Computed values

compound & space group & theory & volume [Å³ per atom] \\
\hline
Ge$_7$Si$_5$ & P3m1 & Tersoff (force field) & 21 \\
SrMg2Bi2 & P-3m1 & PET-MAD-S 1.6 (machine-learned potential) & 32 \\